First-principles data

formula; space group; method; magnetic moment [μB per atom]
Fr2KV3F12; R-3; r²SCAN+U; 0.33
tetragonal SrMnP; #129; r²SCAN+rVV10; 0.00
orthorhombic Ni5Pt6Ga; #71; r²SCAN; 0.52
triclinic PbIn2UBr8; #2; r²SCAN+U; 0.17